Simulation summary

| Compound | Space group | System | Theory | Result |
|---|---|---|---|---|
| PdAu2In4 | R-3m | - | DFT-HSE06 | lowest optical phonon at the zone centre (negative if imaginary) 51.27 cm⁻¹ |
| GaAlAs2 | P3m1 | +0.5% biaxial strain in the (0001) plane | CHGNet 0.3.0 (machine-learned potential) | volume 23.8 Å³ per atom |